Computed values

crystal  space group  case  measured  theory  computed widest gap near the Fermi level [eV]  computed gap between filled and empty levels [eV]
Al2BP3  Cm  -  -  DFT (r2SCAN)  1.276  1.276
minium (trilead tetraoxide)  -  P atom occupying a Pb lattice site (P_{Pb}) (6-fold site), on 1 of 12 sublattice sites  Pb3O4 (P42/mbc): band gap 2.1 eV (n-type)  optB88-vdW  0.354  0.000
BaP2O4H4  Ccce  neutral Ba vacancy (V_{Ba}), supercell of 44 atoms  -  HSE06+D3(BJ)  6.056  0.030
Ag2ZnCl4  I-4  Ga atom occupying a Zn lattice site (Ga_{Zn}), on 1 of 5 sublattice sites  -  DFT (r2SCAN)  1.774  0.276